Calculated properties

| Crystal | Case | Theory | Remark | Adsorption energy of the reacted state relative to the gas-phase molecule (negative if exothermic) [eV] |
|---|---|---|---|---|
| C2H2 on mono-Cl-terminated Si(100)-(2×1), both dimer atoms carrying one Cl each | coverage 0.85 per nm², reacted: C2H2Cl (with Cl from the surface, on Si) | RPBE-D3//r²SCAN+rVV10 | not checked against measurements; other products may be lower | -0.78 |